Simulation summary

| compound | case | functional | remark | out-of-plane component of the cation–anion relative polar displacement for cation layer 2 [Å] | out-of-plane component of the cation–anion relative polar displacement for cation layer 3 [Å] | out-of-plane component of the cation–anion relative polar displacement for cation layer 4 [Å] | out-of-plane component of the cation–anion relative polar displacement for cation layer 5 [Å] | out-of-plane component of the cation–anion relative polar displacement for cation layer 6 [Å] | out-of-plane component of the cation–anion relative polar displacement for cation layer 7 [Å] |
|---|---|---|---|---|---|---|---|---|---|
| ferroelectric Pca2_1 Hf₀.₅Zr₀.₅O₂(001) film sandwiched between Ag(111) electrodes under short-circuit conditions | 8 cation planes thick, ordered alloy, fcc Ag strained to fit the film, abrupt single-domain model, polarization counted from cubic fluorite, polarized from bottom to top, with one O moved from the film's outermost layer into the electrode at the bottom interface, one per 79 Å², neutral cell, planes counted from the interface that the polarization points away from | r2SCAN+rVV10 | not checked against measurements | 0.31 | 0.32 | 0.32 | 0.33 | 0.33 | 0.36 |
| ferroelectric Pca2_1 ZrO₂(001) film sandwiched between Mo(110) electrodes under short-circuit conditions | 8 cation planes thick, bcc Mo strained to fit the film, abrupt single-domain model, polarization counted from cubic fluorite, with 1/2 N added for each outermost cation at its top interface, polarized toward the top interface, planes counted from the interface that the polarization points away from | r2SCAN+rVV10 | not checked against measurements | 0.24 | 0.26 | 0.26 | 0.26 | 0.26 | 0.25 |